Simulation summary

At the DFT-PBEsol level, Sn₂Ge₂S₅Se₃ (Cm, #8) (remark: doubtful) shows a DOS near EF (about ±0.4 eV) of 0.139 states/eV per atom. At the r2SCAN+D3(BJ) level, a sheet of aluminium oxychloride (Pmmn, #59) (1 layer) shows a mean distance to the closest neighbouring atom of 2.002 Å, a vertical distance between the top and bottom atoms of 4.986 Å, a cell parameter a of 3.134 Å and a cell length b of 3.610 Å. At the DFT-PBE level, the (110) surface of cubic BAs (F-43m) (20.4 Å film) shows an IP of 5.06 eV. At the PET-MAD-S 1.6+D3(BJ) (machine-learned potential) level, a sheet of Janus SnSSe (P3m1, #156) (1 layer) shows a ΔHf of -0.43 eV per atom. At the PET-OMAD-S (machine-learned potential) level, a neutral Sn antisite on the Cu site (next to 8 Ni and 4 Sn) in Ni₃AgCu₂Sn₂ (Cmmm, #65) (32-atom cell, from the pure elements) shows a ΔEf of 0.90 eV. According to DFT-PBEsol, a neutral Ru vacancy in RuNiGe4 (R-3m) (24-atom cell) has an avg. 1NN radial relaxation around the defect (+ outward, − inward) of -0.068 Å and a displacement d_max of the most displaced host atom of 0.151 Å. According to DFT-r2SCAN, the (001) face of alpha-Sr₂VO₄ (I4/mmm, #139) (12.6 Å film) has a work function Φ of 1.96 eV. At the DFT-HSE06 level, a Co dopant on a Cr site in a sheet of Cr₂F₃Cl₃ (25% Co) shows a calculated energy separation between the highest filled and lowest empty states of 1.504 eV, a net spin magnetization integrated over the cell of 13 μB and a largest local spin magnetic moment μ_spin of 3.112 μB.